Simulation summary

compound, case, functional, remark, carbon-13 contact hyperfine coupling [MHz], "dipolar part of the ¹³C hyperfine interaction, (A∥ − A_iso)/2 [MHz]"
cubic diamond (C), "point defect Cu_C, charge -1, spin 1, about C2v symmetry, nucleus: C with 3 C at 1.47 to 1.50 Å and 1 Cu at 1.77 Å, 1.77 Å from the atom with the most spin, mean of 2 alike", r2SCAN on HSE06 geometries, in a test radical the isotropic part was over 25% off the all-electron value, 8.52, 8.30